Computed values

- LaNi2PN (space group Cmcm): DFT (r2SCAN) minimum Ni–N interatomic distance 2.01 Å, minimum Ni–P interatomic distance 2.31 Å, minimum La–N interatomic distance 2.52 Å
- NaFe2I8 (space group C2/m): r²SCAN+U+rVV10 minimum Fe–I interatomic distance 2.55 Å, minimum Na–I interatomic distance 3.12 Å
- VW3Cr4 (space group P4/mmm): DFT (r2SCAN) minimum V–Cr interatomic distance 2.57 Å, minimum W–Cr interatomic distance 2.60 Å
- RbBaInP2 (space group C2/m): r²SCAN+rVV10 minimum In–P interatomic distance 2.57 Å, minimum Ba–P interatomic distance 3.13 Å, minimum Rb–P interatomic distance 3.30 Å
- Li5US5 (space group C2/m): DFT (r2SCAN) minimum Li–S interatomic distance 2.43 Å, minimum U–S interatomic distance 2.58 Å
- Sr2PtAuIn4 (space group Amm2): DFT (r2SCAN) minimum Pt–In interatomic distance 2.79 Å, minimum Au–In interatomic distance 2.84 Å, minimum Sr–Pt interatomic distance 3.15 Å, minimum Sr–Au interatomic distance 3.19 Å
- C8H4ClNO2Te (space group P2_1/c): r²SCAN+rVV10 minimum C–H interatomic distance 1.08 Å, minimum O–N interatomic distance 1.30 Å, minimum C–N interatomic distance 1.34 Å, nearest-neighbour spacing d(C–C) 1.36 Å, minimum C–O interatomic distance 1.36 Å, minimum C–Te interatomic distance 2.05 Å
- La3NiPt8 (space group Cm): DFT (r2SCAN) minimum Ni–Pt interatomic distance 2.66 Å, nearest-neighbour spacing d(Pt–Pt) 2.66 Å, minimum La–Pt interatomic distance 2.98 Å
- La7Pt4Au (space group Cm): DFT (r2SCAN) minimum La–Pt interatomic distance 2.89 Å, minimum La–Au interatomic distance 3.05 Å
- CaPd5Au2 (space group I4/mmm): DFT (r2SCAN) minimum Ca–Pd interatomic distance 2.84 Å, minimum Pd–Au interatomic distance 2.84 Å, nearest-neighbour spacing d(Pd–Pd) 2.84 Å
- TaV2Pd8 (space group C2/m): DFT (r2SCAN) minimum V–Pd interatomic distance 2.65 Å, nearest-neighbour spacing d(Pd–Pd) 2.72 Å, minimum Ta–Pd interatomic distance 2.74 Å
- Ba3Au2Si4 (space group C2/m): DFT (r2SCAN) nearest-neighbour spacing d(Si–Si) 2.37 Å, minimum Au–Si interatomic distance 2.49 Å, minimum Ba–Si interatomic distance 3.49 Å, minimum Ba–Au interatomic distance 3.52 Å
- Ga3Sn (space group I4/mmm): DFT (r2SCAN) nearest-neighbour spacing d(Ga–Ga) 2.90 Å, minimum Ga–Sn interatomic distance 2.90 Å
- Sc5Pt4In (space group P4/mmm): DFT (r2SCAN) minimum Sc–Pt interatomic distance 2.81 Å, minimum Sc–In interatomic distance 3.15 Å
- Ba2NpRuO6 (space group Fm-3m): DFT (r2SCAN) minimum Ru–O interatomic distance 2.06 Å, minimum Np–O interatomic distance 2.10 Å, minimum Ba–O interatomic distance 2.94 Å
- RbInO2 (space group R-3m): DFT (r2SCAN) minimum In–O interatomic distance 2.23 Å, minimum Rb–O interatomic distance 2.84 Å